r2SCAN predicts that Ga4PN3 (P-43m) (remark: doubtful: it includes the strain energy of another functional's geometry) has a mixing enthalpy with respect to F-43m GaP and F-43m GaN of 218.9 meV per atom.
PET-MAD-S 1.6 (machine-learned potential) predicts that a (0 1 0)-oriented InSc2N3 surface (Immm) (4.5 Å thick film) has an E_surf of 1.18 J/m2.
rVV10 predicts that SnPbGe2S4 (Pm) has an a of 4.389 angstrom, a lattice constant b of 3.938 angstrom, a c-axis length of 11.19 angstrom, a ρ_calc of 5.145 g/cm³, a ⟨d_NN⟩ of 2.530 angstrom and a mean nearest-neighbour distance of S of 2.473 angstrom.
PBE gives the (110) surface of rock-salt SnAs (Fm-3m) (6.1 Å film) (remark: doubtful) a mean density of states in a window of roughly ±0.2 eV centred on E_F of 0.700 states/eV per atom.
LDA gives a (1 0 0)-oriented Hf3Ge2 surface (P4/mbm) (7.1 Å thick film) a mean density of states in a window of roughly ±0.2 eV centred on E_F of 1.056 states/eV per atom.
HSE06@PBE gives a (0 0 1)-oriented ordered Ge0.5Si0.5O2 surface (P-421m) (5.6 Å thick film) a calculated min. direct gap of 5.039 eV.
PBE gives a neutral H interstitial defect in AlInO3 (R3c) (cell size N_atoms = 40) a maximum host-atom displacement Δr_max of 0.154 angstrom.
In experiments on SnSe2 (P-3m1), the electron affinity is 5.18 eV (n-type). HSE06@PBE predicts that a freestanding sheet of CdI2-type tin(IV) selenide (4-layer) has an electron affinity of 5.17 eV.
PBE predicts that a neutral vacant Na site (3-fold site) in Na6GeSe (P-6m2) (24-atom cell, chemical potentials of the pure elements) has an energy of formation of -0.40 eV.
PW91 predicts that Pb replacing Zr in ordered Zr0.5Ti0.5N (R-3m) (with 14.3% lead) has a mean density of states in a window of roughly ±0.4 eV centred on E_F of 0.352 states/eV per atom.
r2SCAN+D3(BJ)-ATM predicts that lanthanum yttrium oxide (R32) (remark: doubtful: it includes the strain energy of another functional's geometry) has an enthalpy of formation of -3.75 eV per atom.
LAK predicts that neutral antisite C on the Si sublattice (site 1 of 2) in 4H-silicon carbide (supercell size: 32 atoms, chemical potential limit: C-rich) (remark: doubtful: it includes the strain energy of another functional's geometry) has an energy of formation of 3.60 eV.
r2SCAN+D3(BJ)-ATM predicts that SnZnMgO4 (Imma) has a S-wave velocity of the polycrystalline material of 3.310 km/s and a Debye temperature derived from elastic moduli of 492.5 K.
PBE gives a (1 0 0)-oriented Ag2Sc surface (I4/mmm) (3.6 Å thick film) an E_surf of 1.31 J/m2.
PBE gives a neutral vacant Hf site in OsHf (R-3m) ((111) biaxial strain ε = +2%, 32-atom cell, Hf-rich limit) an energy of formation of 5.18 eV.
LAK gives a neutral vacant W site (next to 4 Nb and 4 W) in W3Nb2 (I4/mmm) (supercell size: 25 atoms, chemical potential limit: W-rich) (remark: doubtful: it includes the strain energy of another functional's geometry) an energy of formation of 3.17 eV.
PBEsol gives a neutral O vacancy (3-fold site) in Ga3PO7 (R3m) (33-atom cell, from the pure elements) an energy of formation of 4.61 eV.
PBE gives Mn replacing Si in ordered Ge0.75Si0.25 (P3m1) (1-in-9 replacement) (remark: doubtful: the moment doesn't fit the electron count, so bands are partly filled on this k-mesh) a calculated HOMO-LUMO gap of 0.000 eV.
WC gives a (0001)-oriented Ga3Pt2 surface (P-3m1) (20.9 Å thick film) (remark: doubtful: it includes the strain energy of another functional's geometry) an E_surf of 1.16 J/m2.
PBEsol predicts that a freestanding sheet of CoFeTe2 (+0.75% in-plane biaxial strain) (remark: doubtful) has a work function φ of 3.99 eV.
PBEsol gives Sb replacing P in ordered GaAs0.75P0.25 (P-43m) (1-in-4 replacement) an a of 5.645 angstrom, an average distance from the impurity site to the 4 nearest atoms of 2.598 angstrom and an atomic volume change ΔΩ/Ω_0 of 2.145 %.
rev-vdW-DF2 gives a freestanding sheet of Ga5InTe6 (Cm) (2-layer) a cleavage energy of 0.28 J/m2.
PBE predicts that ordered YGaAl0.5In0.5N3 (P1) has a calculated largest E_g near the Fermi energy of 2.111 eV and a calculated HOMO-LUMO gap of 2.111 eV.
PBE+D3(BJ) predicts that a (1 1 0)-oriented chalcopyrite copper aluminium diselenide surface (5.9 Å thick film) has an electron affinity of 4.85 eV.